compound, system, functional, remark, result
gas-phase reaction CH2CHI → C2H2 + HI, -, PBE0-D3(BJ), -, ν_imag of the transition state (magnitude) 437 cm⁻¹; C-H separation at the saddle point for the dissociating bond 1.11 angstrom; C-I separation at the saddle point for the dissociating bond 3.617 angstrom; forming I-H bond distance at the TS 2.662 angstrom
gas-phase reaction Nb(OEt)5 → Nb(OH)(OEt)4 + C2H4, -, PBE0-D3(BJ), -, "transition-state imaginary wavenumber (magnitude) 1494 cm⁻¹; interatomic distance between carbon and hydrogen in the transition state, for the bond that breaks 1.270 angstrom; interatomic distance between oxygen and carbon in the transition state, for the bond that breaks 2.108 angstrom; transition-state O-H bond length (bond being formed) 1.458 angstrom"
gas-phase reaction Ag(OEt) → AgH + MeCHO, -, PBE0-D3(BJ), -, "transition-state imaginary wavenumber (magnitude) 865 cm⁻¹; interatomic distance between carbon and hydrogen in the transition state, for the bond that breaks 1.493 angstrom; interatomic distance between silver and oxygen in the transition state, for the bond that breaks 2.331 angstrom; transition-state Ag-H bond length (bond being formed) 1.811 angstrom"
gas-phase reaction GeH3(iBu) → GeH2 + isobutane, -, PBE0-D3(BJ), -, "transition-state imaginary wavenumber (magnitude) 1144 cm⁻¹; interatomic distance between germanium and hydrogen in the transition state, for the bond that breaks 1.532 angstrom; interatomic distance between germanium and carbon in the transition state, for the bond that breaks 2.335 angstrom; transition-state C-H bond length (bond being formed) 1.671 angstrom"
gas-phase reaction Co(tmeda)Cl2 → Co(CH3N(CH2)CH2CH2N(CH3)CH3)Cl + HCl, tmeda: tetramethylethylenediamine, ωB97M-V, "a bond opens before this saddle, over an unknown barrier", ν_imag of the transition state (magnitude) 132 cm⁻¹; C-H separation at the saddle point for the dissociating bond 1.781 angstrom; Co-Cl separation at the saddle point for the dissociating bond 3.14 angstrom; forming Cl-H bond distance at the TS 1.387 angstrom
the gas-phase reaction ZnH(iBu) → ZnH2 + Me2C=CH2, -, PBE0-D3(BJ), -, "transition-state imaginary wavenumber (magnitude) 791 cm⁻¹; interatomic distance between carbon and hydrogen in the transition state, for the bond that breaks 1.680 angstrom; interatomic distance between zinc and carbon in the transition state, for the bond that breaks 2.077 angstrom; transition-state Zn-H bond length (bond being formed) 1.658 angstrom"
the gas-phase reaction Ta(NtBu)(OiPr)3 → Ta(NtBu)(OH)(OiPr)2 + propene, -, PBE0-D3(BJ), -, "transition-state imaginary wavenumber (magnitude) 1608 cm⁻¹; interatomic distance between carbon and hydrogen in the transition state, for the bond that breaks 1.287 angstrom; interatomic distance between oxygen and carbon in the transition state, for the bond that breaks 2.098 angstrom; transition-state O-H bond length (bond being formed) 1.382 angstrom"
gas-phase reaction Mg(iPr-amd)2 + H2O → Mg(OH)(iPr-amd) + HiPr-amd, "iPr-amd: N,N'-diisopropylacetamidinato", ωB97M-V, -, "transition-state imaginary wavenumber (magnitude) 46 cm⁻¹; interatomic distance between oxygen and hydrogen in the transition state, for the bond that breaks 1.024 angstrom; interatomic distance between magnesium and nitrogen in the transition state, for the bond that breaks 2.614 angstrom; transition-state N-H bond length (bond being formed) 1.652 angstrom; transition-state Mg-O bond length (bond being formed) 2.051 angstrom"